Calculated properties

With r²SCAN, we obtain for cleavage through a sheet of Ni on Ir sites in the (111) plane of Ir (space group Fm-3m) (3.91 Ni per nm² or 1 per 4 primitive cells of the plane, neutral cell, cut between atomic planes 2.22 Å apart, with Ni in the crystal before cleaving) (remark: r2SCAN probably overstates the clean faces' magnetism) a Bader charge on Ni of 0.46 e, a closest Ni-Ir contact of 2.696 Å, a Ni site moment, m(Ni) of 1.07 Bohr magnetons and an out-of-plane expansion at the sheet of -0.03 Å.